Q: What does r2SCAN give for PuNi2Ge2 (P4/nmm)?
A: The density is 10.50 g/cm³, the energy above competing phases is -37 meV/atom, the cohesive energy is 4.66 eV/atom and the states at Fermi level is 0.80 per eV per atom.

Q: What does r²SCAN+rVV10 give for HoMgIn (P-62m)?
A: The density is 6.83 g/cm³, the energy above competing phases is -91 meV/atom and the states at Fermi level is 0.13 per eV per atom.

Q: What does r²SCAN+rVV10 give for Ga3Se4 (P-43m, cubic)?
A: The density is 4.93 g/cm³, the energy above competing phases is 141 meV/atom, the cohesive energy is 3.39 eV/atom and the states at Fermi level is 0.36 per eV per atom.

Task: estimate the r2SCAN result for Gd2GaAsO7 (Imma, orthorhombic).
Answer: density 7.47 g/cm³ and cohesive energy 5.73 eV/atom

Q: What does r2SCAN give for Li3Pb (Fm-3m, cubic)?
A: The density is 5.10 g/cm³, the energy above competing phases is 1 meV/atom, the cohesive energy is 2.28 eV/atom and the states at Fermi level is 0.31 per eV per atom.
In experiments on Li3Pb (Fm-3m), the density is 5.06 g/cm³ (β-Li3Bi type, X-ray density, X-ray diffraction).

Task: estimate the r²SCAN-L result for Ti4CN3 (I4/mmm, tetragonal).
Answer: density 5.28 g/cm³ and states at Fermi level 0.33 per eV per atom

Q: What does r2SCAN give for HoPdGa (Pnma, orthorhombic)?
A: The density is 9.84 g/cm³, the energy above competing phases is -39 meV/atom and the states at Fermi level is 0.53 per eV per atom.

Task: estimate the r²SCAN+rVV10 result for Y2ScN3 (P-3m1, trigonal).
Answer: density 5.44 g/cm³, energy above competing phases 51 meV/atom and cohesive energy 6.61 eV/atom

Q: What does r2SCAN give for Zr6CdTl (Fm-3m)?
A: The density is 8.08 g/cm³, the energy above competing phases is 15 meV/atom, the cohesive energy is 4.79 eV/atom and the states at Fermi level is 0.88 per eV per atom.

Task: estimate the LDA result for Ni5Rh4 (I4/mmm, tetragonal).
Answer: density 11.24 g/cm³, energy above competing phases 54 meV/atom and states at Fermi level 1.86 per eV per atom

Q: What does r²SCAN+rVV10 give for K2AgRhBr6 (P-3m1)?
A: The density is 4.20 g/cm³, the energy above competing phases is 33 meV/atom and the cohesive energy is 3.04 eV/atom.

Task: estimate the PBEsol result for Zr4AlN2 (P63/mmc, hexagonal).
Answer: density 6.20 g/cm³, energy above competing phases 67 meV/atom and states at Fermi level 0.62 per eV per atom

Task: estimate the r2SCAN result for Ti2NbSn (Fm-3m, cubic).
Answer: density 7.15 g/cm³, energy above competing phases 66 meV/atom, cohesive energy 5.03 eV/atom and states at Fermi level 0.84 per eV per atom

Q: What does r²SCAN+rVV10 give for V5GaC2 (Immm)?
A: The density is 6.44 g/cm³, the energy above competing phases is 45 meV/atom, the cohesive energy is 5.89 eV/atom and the states at Fermi level is 0.38 per eV per atom.

Q: What does r2SCAN give for CaPbTi2O6 (Pmc21, orthorhombic)?
A: The density is 6.14 g/cm³, the energy above competing phases is 21 meV/atom and the cohesive energy is 6.11 eV/atom.

Task: estimate the r²SCAN+rVV10 result for CuGa2AsTe2 (I-4m2).
Answer: density 5.82 g/cm³, energy above competing phases 17 meV/atom and cohesive energy 3.39 eV/atom

Task: estimate the r2SCAN result for Sc3InO6 (Cmc21).
Answer: density 4.95 g/cm³, energy above competing phases 134 meV/atom and cohesive energy 6.37 eV/atom

Task: estimate the optB86b-vdW result for Hf2NbTe2 (I4/mmm, tetragonal).
Answer: density 9.86 g/cm³, energy above competing phases -29 meV/atom and states at Fermi level 0.45 per eV per atom

Q: What does r²SCAN+rVV10 give for La3InS6 (R-3, rhombohedral)?
A: The density is 4.31 g/cm³, the energy above competing phases is 99 meV/atom and the cohesive energy is 5.40 eV/atom.
Experiment gives La3InS6 (La3InS6 type, P21212) a density of 5.2 g/cm³ (single crystal, directly measured density).

Q: What does r2SCAN give for TiFe6Ga6 (Immm, orthorhombic)?
A: The density is 7.48 g/cm³, the energy above competing phases is -6 meV/atom, the cohesive energy is 4.04 eV/atom and the states at Fermi level is 0.42 per eV per atom.

Task: estimate the r2SCAN result for IrCu2Al7 (P4/mnc).
Answer: density 5.60 g/cm³, energy above competing phases 3 meV/atom, cohesive energy 4.43 eV/atom and states at Fermi level 0.23 per eV per atom

Task: estimate the r²SCAN+rVV10 result for GaPbSb (I4mm).
Answer: density 8.48 g/cm³, energy above competing phases 268 meV/atom, cohesive energy 2.85 eV/atom and states at Fermi level 0.48 per eV per atom

Q: What does r2SCAN give for Pr7Pt3 (P63mc, hexagonal)?
A: The density is 8.77 g/cm³, the energy above competing phases is -9 meV/atom and the states at Fermi level is 1.04 per eV per atom.

Q: What does r²SCANh give for TbCuTe2 (P3m1, trigonal)?
A: The density is 7.00 g/cm³ and the energy above competing phases is 19 meV/atom.